Computed values

oxyapatite (Ca₁₀O(PO₄)₆) was studied in DD-r2SCANH, where its calculated band gap equals 6.14 eV.
Experiment gives LaLuO3 (perovskite, Pnma) an optical gap of 5.6 eV. lanthanum lutetium oxide (LaLuO₃) (P2₁/m) was studied in HSE06, where its calculated band gap equals 5.48 eV.